Compound  Space group  System  Functional  Result  lab value
Fe4CoPd2Ni  I4/mmm  +1.2% biaxial strain in the (001) plane  r2SCAN  magnetic moment per atom 1.92 μ_B/atom  -
B3N  Cmmm  -  r²SCAN+rVV10  V/N 14.7 Å3/atom  -
In4BPAs4  Imm2  -  SevenNet-0 (machine-learned potential)  ΘD (elastic) 198.8 K  -
MnTe2  P63mc  on the lattice of TiTe2  r²SCAN+rVV10  magnetic moment per atom 1.04 μ_B/atom  -
ZnSn3N2  P6_3/mmc  -  OFR2  near-Fermi-level density of states (DOS, window half-width ≈ 0.4 eV) 0.280 states/eV per atom  -
RhSBr  P3m1  -  LDA  V/N 19.4 Å3/atom  -
PtSe2  Pnnm  -  r2SCAN  calculated band gap Eg 0.00 eV  PtSe2 (1T, P-3m1): band gap 0.62 eV (film, bilayer, scanning tunneling spectroscopy)
Al3NiIn3Ge2  P-62m  -  MACE-MPA-0 (machine-learned potential)  elastic tensor component C44 15.16 GPa; ν (Hill average) 0.433; speed of sound (longitudinal, polycrystalline) 3.489 km/s; isotropic aggregate VS 1.201 km/s; ΘD (elastic) 151.3 K  -
rock-salt YSe  -  +1.6% uniaxial strain along [001]  PBEsol+SOC  near-Fermi-level density of states (DOS, window half-width ≈ 0.2 eV) 0.523 states/eV per atom; mean Fermi velocity ⟨vF⟩ 7.969 10⁵ m/s  -
Mg4Rb2Cs2Sb3As  I4mm  -  r2SCAN  enthalpy of formation -0.75 eV atom⁻¹  -
Co2Nb  P6_3/mmc  -3% biaxial strain in the (10-10) plane  PBEsol+DMFT  largest long-lived d-shell local moment in the paramagnetic state 0.344 μB; max. instantaneous d moment 1.746 μB; effective mass enhancement 1.417  -
PtFeSb6  C2/m  -  PET-OMat-S (machine-learned potential)  lowest zone-center optical phonon frequency (negative if imaginary) 69.56 cm-1  -
InCsSe2  C2/c  -  LDA  calculated band gap Eg 1.78 eV  InCsSe2 (phase not stated): band gap 2.81 eV
TiNb2Sr3O9  P-3m1  -  r2SCAN  density ρ 5.560 g cm⁻³; nearest-neighbor distance averaged over all atoms 2.154 Å; lattice parameter a 5.649 Å; lattice parameter c 6.922 Å; average of the 12 shortest interatomic distances from the Sr site 2.825 Å  -
ordered Ba0.5Sr0.5O2  C2/m  at 16 GPa  G0W0+BSE  binding energy E_bind of the lowest momentum-direct exciton 1.264 eV; optical reflectivity at a wavelength of 589 nm 9.354 %; refractive index at 589 nm 1.881  -
Ta2Ag2MgBaO8  P-3  -  PBEsol  elastic tensor component C33 131.8 GPa; elastic tensor component C44 28.58 GPa; ν (Hill average) 0.351; speed of sound (longitudinal, polycrystalline) 4.283 km/s; isotropic aggregate VS 2.051 km/s; ΘD (elastic) 282.5 K  -